First-principles data

pair of bare Co(0001) and, as its reference, amorphous SiO2 with 4.1 OH/nm², initial uptake of dicarbonyl(cyclopentadienyl)(ethyl)ruthenium with no inhibitor, precursor supplied at 10 Pa by transition-state theory on r2SCAN+rVV10 (no better than guessing on published processes) (remark: this method missed its lab check on sticking probabilities; first steps on ideal surfaces, not a film's selectivity; one patch of a glass that a learned potential made; the slab has a lower form; this approach missed its lab check on selectivity; uptake on Co(0001) may be too high; uptake on SiO2 is rough) => log10 of the uptake rate on Co(0001) over that on SiO2 (150 °C) 6.3, log10 of the uptake rate on Co(0001) over that on SiO2 (250 °C) 6.1, log10 of the uptake rate on Co(0001) over that on SiO2 (350 °C) 5.9